Simulation summary

1. intact Si-O bond near the HfO2/SiO2/Si(110) interface, 1.0 Å into the amorphous SiO2 from interface 1, the upper (110) face of Si against SiO2, total charge 0, reaction: among the atoms of Si-O + HF, a step that breaks O-H and F-H and forms O-H, Si-F, O-Hf and Si-F: RPBE (remark: one path at one site in one model; a more direct path may be much lower; not checked against measurements) transition-state energy, ETS, with the bare neutral site and HF in the gas phase as the energy zero 1.37 eV
2. a regular Hf-O bond near the interface of orthorhombic Hf0.5Zr0.5O2(100) on amorphous SiO2, 0.2 Å into the orthorhombic Hf0.5Zr0.5O2 from interface 1, total charge 0, reaction: among the atoms of Hf-O + HF, a step that breaks Zr-O, Hf-O, Hf-O, Hf-O, Si-O and F-H and forms Zr-O, Hf-O, Hf-O, Si-F and O-H: DFT-r2SCAN (remark: one path at one site in one model; a more direct path may be much lower; an end point may not be fully relaxed; not checked against measurements) transition-state energy, ETS, with the bare neutral site and HF in the gas phase as the energy zero 1.02 eV
3. normal Ga-O bond near the interface of a-SiO2 on beta-Ga2O3(-201), 0.0 Å into the β-Ga2O3 from interface 1, total charge 0, reaction: Ga-O + HF → Ga-F + H-O: r2SCAN+rVV10 (remark: one path at one site in one model; a route with other bond changes is lower; may include a change elsewhere in the stack; not checked against measurements) transition-state energy, ETS, with the bare neutral site and HF in the gas phase as the energy zero 0.94 eV
4. regular Si-Ge bond near the interface of SiO2 on Ge(001), 0.2 Å into the amorphous SiO2 from interface 2, total charge 0, reaction: Si-Ge + HF → Si-F + H-Ge: r2SCAN+rVV10 (remark: one path at one site in one model; an end point may not be fully relaxed; not checked against measurements) transition-state energy, ETS, with the bare neutral site and HF in the gas phase as the energy zero 0.93 eV, FS energy referenced to the separated reactants, neutral site and gas-phase HF -0.83 eV